Task: estimate the r²SCAN+U result for monoclinic AlRuO4 in P2/c, #13.
Answer: site magnetic moment (max.) 1.53 μ_B, magnetisation μ_0M 0.00 T and energy of the lowest non-ferromagnetic order relative to the ferromagnetic state -32 meV per magnetic atom

Task: estimate the r²SCAN+rVV10 result for monoclinic FeIn2SiSe6 in P21, #4.
Answer: site magnetic moment (max.) 3.31 μ_B, magnetisation μ_0M 0.00 T and energy of the lowest non-ferromagnetic order relative to the ferromagnetic state -5 meV per magnetic atom

Task: estimate the PBEsol result for ZrNb3Mn4Sb4 in P-43m.
Answer: site magnetic moment (max.) 1.46 μ_B, magnetisation μ_0M 0.26 T, absolute DOS spin polarization at E_F 90 % and energy of the lowest non-ferromagnetic order relative to the ferromagnetic state 79 meV per magnetic atom

Q: What does r2SCAN give for orthorhombic AlMoSiO5 in Pmc21, #26?
A: The site magnetic moment (max.) is 1.24 μ_B, the magnetisation μ_0M is 0.00 T and the energy of the lowest non-ferromagnetic order relative to the ferromagnetic state is -335 meV per magnetic atom.

Q: What does r²SCAN+U give for orthorhombic CuSi2O5 in Pmma, #51 (remark: the magnetic order is undecided)?
A: The site magnetic moment (max.) is 0.75 μ_B, the magnetisation μ_0M is 0.12 T and the energy of the lowest non-ferromagnetic order relative to the ferromagnetic state is 0.0 meV per magnetic atom.

Q: What does r2SCAN give for rhombohedral Ca3Ru in R-3m, #166 (remark: the magnetic order is undecided)?
A: The site magnetic moment (max.) is 0.08 μ_B, the magnetisation μ_0M is 0.02 T and the absolute DOS spin polarization at E_F is 8 %.

Q: What does r²SCAN+U give for trigonal Fe2ScF9 in P-3m1, #164?
A: The site magnetic moment (max.) is 4.10 μ_B, the magnetisation μ_0M is 0.00 T and the energy of the lowest non-ferromagnetic order relative to the ferromagnetic state is -85 meV per magnetic atom.

Task: estimate the r²SCAN+U result for rhombohedral Mg2HgNi3O6 in R-3m, #166.
Answer: site magnetic moment (max.) 1.70 μ_B, magnetisation μ_0M 0.00 T and energy of the lowest non-ferromagnetic order relative to the ferromagnetic state -4 meV per magnetic atom

Q: What does r²SCAN+rVV10 give for hexagonal Ni2GaAlS5 in P63mc, #186?
A: The site magnetic moment (max.) is 1.33 μ_B, the magnetisation μ_0M is 0.00 T and the energy of the lowest non-ferromagnetic order relative to the ferromagnetic state is -157 meV per magnetic atom.

Q: What does r²SCAN+rVV10 give for TiGeNbTe4 in P1?
A: The site magnetic moment (max.) is 0.26 μ_B, the magnetisation μ_0M is 0.00 T and the energy of the lowest non-ferromagnetic order relative to the ferromagnetic state is -8 meV per magnetic atom.

Task: estimate the r²SCAN+U+rVV10 result for monoclinic Cr2Ge3O10 in Cm, #8.
Answer: site magnetic moment (max.) 1.86 μ_B, magnetisation μ_0M 0.33 T and energy of the lowest non-ferromagnetic order relative to the ferromagnetic state 8 meV per magnetic atom

Task: estimate the r²SCAN+D4 result for monoclinic Nb2VSe8S in P21/m, #11.
Answer: site magnetic moment (max.) 1.18 μ_B, magnetisation μ_0M 0.00 T, absolute DOS spin polarization at E_F 0.00 % and energy of the lowest non-ferromagnetic order relative to the ferromagnetic state -14 meV per magnetic atom